First-principles data

Ag2ZnSiS4 [I-4], +1.6% uniaxial strain along [110]; GGA-PBEsol; calculated bandgap 1.54 eV; vs experiment: unstrained Ag2ZnSiS4 (monoclinic, Pc): band gap = 3.28 eV (direct)
monoclinic AlIn3P3Sb [Pm], uniaxially strained by -2.4% along [100]; r2SCAN+SOC; calculated bandgap 0.70 eV
hexagonal Sr-Cu-Al compound SrCu2Al [P63/mmc]; HSE; calculated bandgap 0.00 eV
YNi3Al4 [Im-3m]; GGA-PBEsol; calculated bandgap 0.00 eV
rhombohedral gadolinium gallium oxide GdGa3O6 [R3], +2.4% [0001] uniaxial strain, lateral dimensions fixed; PBEsol+SOC; calculated bandgap 2.48 eV
tetragonal Cr-Rh-Cu-Ga compound CrRh4CuGa2 [P4/mmm], at p = 10 GPa; r²SCAN; calculated bandgap 0.00 eV
orthorhombic tungsten molybdenum carbide WMoC2 [Pmm2]; GGA-PBEsol; calculated bandgap 0.00 eV; vs experiment: WMoC2 (hexagonal, P-6m2): band gap = 0 eV (a metal, no gap)
orthorhombic gallium aluminum nitride GaAlN2 [Pmmn]; evGW0@PBEsol; calculated bandgap 3.65 eV